compound  space group  system  method  remark  result
Tm2S3  R-3c  -  r²SCAN  -  strongest IR peak position 234 cm⁻¹; intensity of the strongest IR band 1019 km/mol; total IR intensity 2576 km/mol; maximum polar LO phonon wavenumber 340 cm⁻¹
ZnPtTeO6  P42nm  -  r²SCAN  -  rms thermal displacement of Zn atoms parallel to c at 298 K 0.058 Å; √⟨u_⊥c²⟩ of Zn at 298 K 0.075 Å; rms thermal displacement of Pt atoms parallel to c at 298 K 0.044 Å; √⟨u_⊥c²⟩ of Pt at 298 K 0.048 Å; rms thermal displacement of Te atoms parallel to c at 298 K 0.045 Å; √⟨u_⊥c²⟩ of Te at 298 K 0.051 Å
ZnSbF7  Imma, orthorhombic  conduction electrons  r2SCAN with spin–orbit coupling  -  Seebeck coefficient at 600 K and a carrier concentration of 1e+18 cm⁻³ -544 uV/K; Seebeck coefficient at 600 K and a carrier concentration of 1e+19 cm⁻³ -347 uV/K; Seebeck coefficient at 600 K and a carrier concentration of 1e+20 cm⁻³ -164 uV/K; Seebeck coefficient at 600 K and a carrier concentration of 1e+21 cm⁻³ -47 uV/K
Mn4Al3  C2/m, monoclinic  -  r²SCAN  -  percent change in lattice parameter a per 1% change in volume 0.21; relative change in lattice constant b (%) for a volume expansion of 1% 0.54; per cent change in c-axis length for a unit-cell volume change of 1 per cent 0.25
TaVO4  I41md  -  r2SCAN+U  -  vibrational free energy F_vib at T = 50 K 70 meV atom⁻¹; vibrational free energy F_vib at T = 100 K 68 meV atom⁻¹; vibrational free energy F_vib at T = 200 K 61 meV atom⁻¹; vibrational free energy F_vib at T = 298 K 46 meV atom⁻¹; vibrational free energy F_vib at T = 600 K -35 meV atom⁻¹; vibrational free energy F_vib at T = 1000 K -198 meV atom⁻¹
CsLiCl2  P4/nmm  -  r2SCAN+rVV10  -  phonon cut-off frequency ν_max 417 cm⁻¹; maximum ωLO(Γ) 417 cm⁻¹; average phonon wavenumber 149 cm⁻¹; Debye temperature θD from the average phonon frequency 286 K; width of the widest forbidden frequency range between phonon bands 36 cm⁻¹; vibrational energy at 0 K 27.7 meV atom⁻¹
Er2NiAs2  P6_3/mmc, hexagonal  -  r²SCAN  -  nearest-neighbour Ni–As distance 2.34 Å; nearest-neighbour Er–As distance 2.86 Å
Bi2(CO3)3  I213  holes  HSE06 with spin–orbit coupling  -  Seebeck coefficient at 600 K and a carrier concentration of 1e+18 cm⁻³ 708 uV/K; Seebeck coefficient at 600 K and a carrier concentration of 1e+19 cm⁻³ 510 uV/K; Seebeck coefficient at 600 K and a carrier concentration of 1e+20 cm⁻³ 316 uV/K; Seebeck coefficient at 600 K and a carrier concentration of 1e+21 cm⁻³ 140 uV/K
Sr2Pb3  P4/mbm, tetragonal  -  PBEsol with spin–orbit coupling  -  superconducting gap parameter Δ 0.17 meV; superconducting gap spread 26 %; London length λL 84 nm; ξ 360 nm; phonon-enhanced Sommerfeld coefficient 9.3 mJ/(K² mol of formula units); total density of states at EF (spin up + spin down) 0.48 per eV per atom
SrMoO3  P-1, triclinic  -  r2SCAN+U  -  nearest-neighbour Mo–O distance 1.99 Å; nearest-neighbour Sr–O distance 2.53 Å
Hf3Te2  I4/mmm, tetragonal  at 300 K  r2SCAN+rVV10  -  third- to second-order force ratio F3/F2 in percent at classical thermal displacements 15; percentage of the inverse lifetime of heat-carrying phonons due to four-phonon collisions 4; Wigner coherence term as a percentage of total κL 1
Sr2YTaO6  P21/c  -  r²SCAN  -  Sr phonon band center 130 cm⁻¹; Y phonon band center 207 cm⁻¹; Ta phonon band center 179 cm⁻¹; O phonon band center 393 cm⁻¹
FeAlTeO6  P-31c, trigonal  at 300 K  r2SCAN+U  -  upper cut-off frequency enclosing 50% of the integrated spectral thermal conductivity κ(ω) for 100 nm grains 119 cm⁻¹; upper cut-off frequency enclosing 90% of the integrated spectral thermal conductivity κ(ω) for 100 nm grains 321 cm⁻¹
Ba3ZrF10  Cmcm, orthorhombic  -  r²SCAN  without LO-TO splitting  highest-frequency Γ mode without LO–TO splitting 540 cm⁻¹
Ag2CdGeS4  Pmn2_1, orthorhombic  -  HSE06 with spin–orbit coupling  -  ni at 900 K 7e+14 cm⁻³
MgS  R3m, rhombohedral  -  r²SCAN  -  rms thermal displacement of Mg atoms parallel to c at 298 K 0.114 Å; √⟨u_⊥c²⟩ of Mg at 298 K 0.110 Å; rms thermal displacement of S atoms parallel to c at 298 K 0.106 Å; √⟨u_⊥c²⟩ of S at 298 K 0.104 Å